Simulation summary

LiAuCl₄ in C2/c was studied in DFT-r2SCAN, where its modulus of elasticity in shear equals 6.0 GPa, its Young's modulus equals 15.1 GPa, its Poisson ratio (ν) equals 0.25, its density equals 3.80 g/cc, its bulk modulus B equals 9.4 GPa and its universal anisotropy index A^U equals 2.0.
Within DFT-r2SCAN, AgAu₂Bi in P4/mmm is found to have a ratio of absorption cross-section to particle volume for a small sphere suspended in water at wavelengths of 400 to 700 nm of 13 μm²/μm³ and a ratio of absorption cross-section to particle volume for a small sphere suspended in water at wavelengths of 700 to 1350 nm of 4.1 μm²/μm³.
TiGeF₆ in Fm3̄m was studied in r²SCAN+U, where its energy separation ΔE to the next valence band equals 2.49 eV.
Within DFT-r2SCAN, ordered Sr₀.₅Ca₀.₅CuSi in P3̄m1 is found to have a modulus of elasticity in shear of 31.8 GPa, a Young's modulus of 82.3 GPa, a Poisson ratio (ν) of 0.29, a density of 4.03 g/cc, a bulk modulus B of 64.3 GPa and a universal anisotropy index A^U of 0.29.
Within r²SCAN+rVV10, C₇H₉BrCuN in C2/c is found to have a magnitude of e²qQ/h at the Cu site of 32.8 MHz, a highest pure quadrupole resonance frequency of copper of 16.7 MHz, a zz component of the Br electric-field-gradient tensor in its principal axis system of -18.3 ×10²¹ V/m², an asymmetry parameter of the electric field gradient at Br of 0.47, a magnitude of e²qQ/h at the Br site of 137 MHz and a highest pure quadrupole resonance frequency of bromine of 70.9 MHz.
Within DFT-r2SCAN, CoRh5Zn4 in P4/mmm is found to have a log-log slope of magnetic moment versus volume of 0.46 and a bulk modulus B of 199 GPa.
Within DFT-r2SCAN, Ca3Ta2O8 in Cmce is found to have a zz component of the Ta electric-field-gradient tensor in its principal axis system of -2.92 ×10²¹ V/m², an asymmetry parameter of the electric field gradient at Ta of 0.81, a magnitude of e²qQ/h at the Ta site of 224 MHz and a highest pure quadrupole resonance frequency of tantalum of 44.5 MHz.
Ca₃Sb₂ in Pnma was studied in r²SCAN+rVV10 shifted to the HSE06 gap, where its long-wavelength refractive index equals 3.01, its optical permittivity ε_opt equals 9.08, its refractive index n (λ = 589 nm) equals 3.94, its double refraction at long wavelengths equals 0.054, its birefringence at 589 nm equals 0.510 and its absorption threshold for vertical transitions at α = 1 μm⁻¹ equals 1.72 eV.
Ba₃Zn₂As₂P₂ in C2/m was studied in r²SCAN+rVV10, where its plasma energy equals 1.04 eV, its vF,rms equals 3.46 ×10⁵ m/s, its resistivity–mean free path product (ρλ) equals 169 ×10⁻¹⁶ Ω m², its lowest plasma frequency ωp equals 0.21 eV, its largest intraband plasma frequency equals 1.29 eV and its ρ0λ along the best axis equals 111 ×10⁻¹⁶ Ω m².
Ca₂LaMgN in P4/mmm was studied in r²SCAN+rVV10, where its log-log slope of magnetic moment versus volume equals -0.83 and its bulk modulus B equals 46.8 GPa.
Within DFT-r2SCAN, Rh₅ZnIn₄ in P4/mmm is found to have an ε2^inter(3 eV) of 11 and an ε2^inter(5 eV) of 8.2.
V6RuRh in Cmmm was studied in DFT-r2SCAN, where its mean Bader effective charge QB of V equals 0.54 e, its mean Bader effective charge QB of Ru equals -1.59 e and its mean Bader effective charge QB of Rh equals -1.68 e.
Nb₃Ga₂N in P4₁32 was studied in DFT-r2SCAN, where its ratio of absorption cross-section to particle volume for a small sphere suspended in water at wavelengths of 400 to 700 nm equals 12 μm²/μm³ and its ratio of absorption cross-section to particle volume for a small sphere suspended in water at wavelengths of 700 to 1350 nm equals 4.7 μm²/μm³.
Ta(O₂)F₅ in Imm2 was studied in r²SCAN+rVV10, where its ΔHf equals -2.6 eV/atom.
Co24Ni5 in I-43m was studied in DFT-r2SCAN, where its log-log slope of magnetic moment versus volume equals 0.63 and its bulk modulus B equals 208 GPa.
Within r²SCAN+U, 4H-BaMnO3 in P63/mmc is found to have a linear pressure coefficient of Eg of 24.8 meV/GPa, a theoretical band gap volume deformation potential of -3.27 eV, a theoretical rate of change of the minimum vertical gap with the natural logarithm of volume of -3.27 eV, a log-log slope of magnetic moment versus volume of 0.45 and a bulk modulus B of 132 GPa.
C₆H₆S₅ in P2₁/c was studied in r²SCAN+rVV10, where its effective mass of holes in the a direction equals 1.9 m0, its effective mass of holes in the b direction equals 4.0 m0 and its c-axis hole mass mh,c equals 49 m0.
Mg₂RhGeSi in C2/m was studied in DFT-r2SCAN, where its wavelength of the dip in reflectivity equals 530 nm and its reflectance R(λ_dip) equals 44 %.
RbAcPtO₃ in C2/m was studied in DFT-r2SCAN, where its Rb 4p electron count per atom (filled states) equals 5.9, its normalized first moment of the occupied Rb 4p projected density of states about the VBM equals -11.21 eV, its Pt 5d electron count per atom (filled states) equals 8.3, its normalized first moment of the occupied Pt 5d projected density of states about the VBM equals -2.83 eV, its Ac 6d electron count per atom (filled states) equals 1.2 and its normalized first moment of the occupied Ac 6d projected density of states about the VBM equals -3.79 eV.
FrCaAsO₄ in P2₁/m was studied in DFT-r2SCAN, where its distance between the nearest arsenic and oxygen atoms equals 1.69 angstrom, its distance between the nearest calcium and oxygen atoms equals 2.35 angstrom and its distance between the nearest francium and oxygen atoms equals 2.99 angstrom.
Within DFT-r2SCAN, Hf₂WB₆ in P6/mmm is found to have a zz component of the Hf electric-field-gradient tensor in its principal axis system of 9.84 ×10²¹ V/m², an asymmetry parameter of the electric field gradient at Hf of 0.00, a magnitude of e²qQ/h at the Hf site of 802 MHz, a highest pure quadrupole resonance frequency of hafnium of 172 MHz, a zz component of the W electric-field-gradient tensor in its principal axis system of 4.41 ×10²¹ V/m² and an asymmetry parameter of the electric field gradient at W of 0.00.
Ca2AuGa7 in P-4m2 was studied in DFT-r2SCAN, where its minimum Ga–Ga interatomic distance equals 2.46 angstrom, its distance between the nearest gold and gallium atoms equals 2.60 angstrom and its distance between the nearest calcium and gallium atoms equals 3.23 angstrom.
Within r²SCAN+rVV10, Rb₄SrBr₆ in R3̄c is found to have an electron density-of-states effective mass of 0.37 m0, an effective density of states at the conduction band edge at room temperature of 5.7e+18 cm⁻³, an energy separation to the next conduction band of 1.21 eV, a hole effective mass of 13 m0, a valence-band density-of-states effective mass of 18 m0 and a VB effective density of states at room temperature of 1.9e+21 cm⁻³.
Y2GeS5 in P21/c was studied in DFT-r2SCAN, where its energy separation ΔE to the next valence band equals 0.00 eV.